r2SCAN run on NbW2CoB3 (space group Cmcm) (remark: the magnetic order is undecided) finished: magnetization M = 0.05 μB/atom
r2SCAN+U run on wurtzite MnO (space group P63mc) finished: theoretical density = 4.43 g cm⁻³ [observed: MnO (manganosite, Fm-3m): density = 5.46 g/cm³]
r2SCAN+rVV10 run on ZnGa(CN2)N (space group Pmn21) finished: theoretical density = 4.54 g cm⁻³, E_compound − E_competing phases = 48 meV atom⁻¹, cohesive energy Ec = 4.77 eV atom⁻¹
r2SCAN+rVV10 run on AuSbS3 (space group Pnma) finished: E_f = 0.00 eV atom⁻¹
r2SCAN+rVV10 run on ordered Hg0.5Zn0.5As2 (space group P1) finished: theoretical density = 6.29 g cm⁻³, E_compound − E_competing phases = 38 meV atom⁻¹, cohesive energy Ec = 2.51 eV atom⁻¹
r2SCAN+rVV10 run on Fe4SnSe3S2 (space group I4/mmm) finished: calculated VBM–CBM gap = 0.00 eV
r2SCAN run on Ba2NiGe2P5 (space group C2/m) finished: theoretical density = 4.45 g cm⁻³, E_compound − E_competing phases = 148 meV atom⁻¹, cohesive energy Ec = 3.92 eV atom⁻¹, Fermi-level density of states = 0.17 per eV per atom
r2SCAN run on Ta2VMnFe2Sb3 (space group P3m1) finished: average volume per atom = 17.5 Å^3/atom
r2SCAN run on V3BO(001) (space group Cmcm) finished: work function = 3.72 eV
r2SCAN run on Th5Co2Pd13(11-1) (space group C2/m), ISPIN = 1 finished: specific surface energy = 1.52 J m⁻²
r2SCAN run on Mn4Sn (space group I4/m) finished: average volume per atom = 16.1 Å^3/atom
r2SCAN run on Mg3Au2Al5 (space group C2/m) finished: average volume per atom = 18.1 Å^3/atom
r2SCAN run on Ti3Ta4W3B8C4N2 (space group P-6m2) finished: average volume per atom = 9.7 Å^3/atom
r2SCAN run on Sr2TiVN4 (space group P4mm) finished: G = 45 GPa, E = 121 GPa
r2SCAN+rVV10 run on LaBi2ScO6 (space group P21) finished: average volume per atom = 14.8 Å^3/atom
r2SCAN run on AlRuO3 (space group Pc) finished: largest atomic magnetic moment = 0.86 μ_B, saturation magnetisation μ_0M_s = 0.00 T, modulus of the electron spin polarization P(EF) = 0.00 %